First-principles data

Crystal, Space group, Method, Net magnetic moment [μB per atom]
ullmannite-type PdSbS, #198, r2SCAN meta-GGA, 0.00
Li2SiS3, #36, r2SCAN+rVV10, 0.00